DFT results

formula, space group, system, method, result
NbIr2, C2/m, -, AM05, density of states within about 0.2 eV of the Fermi energy 0.914 states/eV per atom
Y₃Mg₂, P4/mmm, under 6 GPa, revTPSS, density of states within about 0.2 eV of the Fermi energy 1.211 states/eV per atom
Ag₂Mn₃Cu, Pm, -, HISS, density of states within about 0.2 eV of the Fermi energy 0.280 states/eV per atom; spin polarization P close to the Fermi level 9.61 %; largest atomic spin magnetic moment 4.505 μ_B
Ag₂CoY₃, P4/mmm, -, r²SCAN+SOC, density of states within about 0.2 eV of the Fermi energy 0.628 states/eV per atom; largest atomic spin magnetic moment 1.526 μ_B; maximum magnitude of the site-projected orbital moment 0.056 μ_B